γ-Zn3P2O8, (001) facet; DFT (r2SCAN); surface energy: 0.66 J/m^2
Sn6Fe6Zr (space group P6/mmm), (11-20) facet; DFT (r2SCAN); surface energy: 1.16 J/m^2
RuNi3Si2 (space group Pmc2_1), (121) facet, non-spin-polarized; DFT (r2SCAN); surface energy: 2.26 J/m^2
BiScO4 (space group I41md), (110) surface; r²SCAN+rVV10; surface energy: 1.36 J/m^2
Hf15CrO32 (space group Cm), (010) facet; DFT (r2SCAN); surface energy: 1.65 J/m^2
RhHg3Mg8S12 (space group P1), (11-1) facet; DFT (r2SCAN); surface energy: 0.55 J/m^2
CdSr2O3 (space group Cmcm), (100) facet; DFT (r2SCAN); surface energy: 0.66 J/m^2
alpha-CuV2O6 (space group P-1), (010) surface; r²SCAN+rVV10; surface energy: 1.02 J/m^2
AuRh3La4 (space group Pmm2), (110) facet; DFT (r2SCAN) (remark: perhaps lowered by a distortion); surface energy: 0.79 J/m^2
Ir2Ba3O9 (space group R-3m), (10-14) facet; DFT (r2SCAN); surface energy: 0.75 J/m^2
TlGa31O48 (space group P1), (210) surface; DFT (r2SCAN); surface energy: 1.32 J/m^2
Sb4AsO16P3 (space group Cm), (010) facet; r²SCAN+rVV10; surface energy: 0.94 J/m^2
SrPt6B4 (space group P-3m1), (20-21) surface; DFT (r2SCAN); surface energy: 1.34 J/m^2
Ti2Al2BaO8 (space group C2/c), (110) facet; DFT (r2SCAN); surface energy: 0.99 J/m^2
La2W2O9 (space group P-1), (100) surface; DFT (r2SCAN); surface energy: 0.61 J/m^2
MoWTa (space group Fmm2), (111) facet; DFT (r2SCAN); surface energy: 3.39 J/m^2
Ti2Sc2N3 (space group C2/m), (001) facet; DFT (r2SCAN); surface energy: 2.18 J/m^2
HgMgSeS (space group R3m), (01-15) facet; r²SCAN+rVV10 (remark: may be polar); surface energy: 0.60 J/m^2
Ta12Ca7BaO38 (space group R3), (10-14) facet; DFT (r2SCAN); surface energy: 0.94 J/m^2
TcTa3 (space group P4/mmm), (103) facet; DFT (r2SCAN); surface energy: 3.07 J/m^2
BeCaSi2N4 (space group I-4), (211) facet; DFT (r2SCAN) (remark: may be polar); surface energy: 1.28 J/m^2
Sr2BiO4 (space group Pbam), (130) surface; DFT (r2SCAN); surface energy: 0.63 J/m^2
Zn3LaAs3 (space group Pnma), (112) facet; r²SCAN+D4; surface energy: 0.78 J/m^2
Zn5Cu2Ru (space group I4/mmm), (321) facet; DFT (r2SCAN); surface energy: 1.36 J/m^2